Simulation summary

crystal	symmetry	functional	remark	result
Ca4TiRuO8	Cmmm, no. 65	MACE-MPA-0 (machine-learned potential)	-	lowest optical-branch frequency at the BZ center (negative for an imaginary mode) -146.4 1/cm
Ce2MnIr4As3	P-4m2	MACE-MPA-0 (machine-learned potential)	not the ground state	formation energy from the elements -0.70 eV/atom